According to LDA, Mg4CoCu3 (P4/mmm) has a formation energy from the elements of 0.01 eV/atom.
At the SG4 level, Ca2AuN (calcium gold nitride) (No. 63) shows a formation energy from the elements of -0.73 eV/atom.
At the PBEsol level, TaNbMn2Ni4 (P4/nmm) (2 + 2 superlattice) shows a formation energy from the elements of -0.20 eV/atom.
As measured, TiAl3 (I4/mmm) has a formation enthalpy of -34 kcal/mol. According to OFR2, cubic titanium trialuminide (remark: doubtful: it includes the strain energy of another functional's geometry) has a formation energy from the elements of -0.39 eV/atom.